Computed values

[r2SCAN meta-GGA] Ti2IrGa3 (space group P63/mmc), (0001) surface (remark: on the Ti side of (0001), with the saddle 0.14 eV below the gas): r2SCAN H2(g) dissociative chemisorption barrier = 0 eV
[r2SCAN meta-GGA] monoclinic Ag2NiO2(1 1 -2) slab (space group C2/m) (remark: on (11−2), next to Ag and O): r2SCAN H2(g) dissociative chemisorption barrier = 0.235 eV, r2SCAN transition-state energy for H2 dissociation = 0.23 eV
[r2SCAN meta-GGA] α-LiGaO2(11-20) slab (remark: on (11−20), next to Ga, Li and O): r2SCAN H2(g) dissociative chemisorption barrier = 0.204 eV, r2SCAN activation energy for dissociation of adsorbed H2 = 0.38 eV, r2SCAN transition-state energy for H2 dissociation = 0.20 eV
[r2SCAN meta-GGA] tetragonal MgTi4N5(0 0 1) slab (space group I4/m) (remark: on (001), next to N and Ti): r2SCAN H2(g) dissociative chemisorption barrier = 0.687 eV, r2SCAN activation energy for dissociation of adsorbed H2 = 0.76 eV, r2SCAN transition-state energy for H2 dissociation = 0.69 eV, r2SCAN energy of H2 fragments coadsorbed on neighboring sites = 0.50 eV
[the study of a molecule's splitting in DFT (r²SCAN, on a path from the gas that only a learned potential relaxed)] trigonal Ti6N(2-1-11) slab (space group P-31m) (remark: on (2−1−11)): r2SCAN H2(g) dissociative chemisorption barrier = 0 eV
[r2SCAN meta-GGA] Ni4Zn3Si (space group Im-3m), (110) surface (remark: on the Ni2ZnSi side of (110), nearest to Ni): r2SCAN H2(g) dissociative chemisorption barrier = 0.097 eV